Calculated properties

LDA gives Ni substituting for Li in Li2MgIn (Fm-3m) (1 in 16) a density of states N(E) averaged over approximately E$_{F}$ ± 0.4 eV of 0.299 states/eV per atom.